## anatase phase of TiO2, (101)-oriented film under +3% biaxial strain, space group C2/m, axes of the ideal anatase cell, single domain, 0 K, constant strain
DFT-LDA results
remark: the same calculation in r2SCAN+rVV10 missed its lab check
large-signal ε_r (E ⊥ film plane, ±1 MV/cm): 39.8
induced out-of-plane polarisation at a field of 1 MV/cm: 3.44 μC/cm2
dielectric energy storage density under a field of 1 MV/cm perpendicular to the film: 1.71 J/cm³

## Al-doped rutile TiO2 with 1 Al replacing Ti and 1 interstitial H per 8 formula units, most stable arrangement found, (110)-oriented film, +2% in-plane biaxial strain, P1 symmetry, axes of the ideal rutile cell, a ≤ b, monodomain, clamped-cell response at 0 K
r2SCAN+rVV10 with PBEsol's Born charges and ε∞ results
remark: this method missed its lab check; the cell is polar, so this may be a frozen ferroelectric's response; undoped rutile TiO2 comes out much too soft
large-signal ε_r (E ⊥ film plane, ±1 MV/cm): 91.3
out-of-plane ΔP at 1 MV/cm (stiffer polarity): 7.66 μC/cm2
dielectric energy storage density under 1 MV/cm perpendicular to the film for the stiffer field sign: 3.54 J/cm³